DFT results

* a free-standing (100) film of 6 cation layers cut from β (C2/m) Ga2O3, indexed on a 12.2 × 3.0 × 5.8 Å cell, 2×1 cell, with 2 H2O taken up on each face per 35 Å² cell: r2SCAN on r2SCAN+rVV10 geometries (remark: not checked against measurements; sensitive to the arrangement of H) magnitude of the vacuum-level offset between the two faces 0.41 eV
* C2H4* on O-precovered Mo(110), 8.0 O nm⁻², simulation cell of 1.12 nm² in the surface plane: r2SCAN+rVV10//rev-vdW-DF2 (remark: the same calculation in rev-vdW-DF2 missed its lab check on clean surfaces) chemisorption or physisorption energy (negative if bound) -1.48 eV, coverage-induced change in adsorption energy from the clean surface (positive if weaker) 0.55 eV
* InGaZnO4 [P2/m], substitutional N on the O site, Ga and Zn ordered in rows, charge 0, spin 1/2, on the O site with 2 Ga and 2 Zn at a mean 2.03 Å, about Cs symmetry, nucleus: N with 2 Ga at 1.92 Å and 1 Zn at 1.98 Å, part of the defect and with the most spin: DD-PBE0 on HSE06 geometries a_iso(¹⁴N) 30.8 MHz, ¹⁴N anisotropic hyperfine constant b (A∥ = a + 2b) 39.2 MHz, ¹⁴N quadrupole coupling constant e²qQ/h 4.54 MHz, net spin within the atom's Voronoi cell 0.843 electrons
* Ru(chd)(CO)3 adsorbed on Ru(10-15), chd: 1,3-cyclohexadiene: rev-vdW-DF2 (remark: some starts fell apart, so it may be short-lived) vibrational zero-point energy change accompanying adsorption -0.06 eV, Bader charge on the adsorbate (net) -1.57 e, ΔWF on adsorption, 1.69 nm² per adsorbate -0.41 eV, highest-frequency harmonic mode of the adsorbate 3108 cm-1